Computed values

the (0001) rhombohedral NdOF surface (6.5 Å thick film) was studied in HSE06, where its ionisation energy equals 6.75 eV.
the (11-20) CsBrF6 surface (space group R-3m) (14.4 Å thick film) was studied in r²SCAN, where its ionisation energy equals 8.16 eV.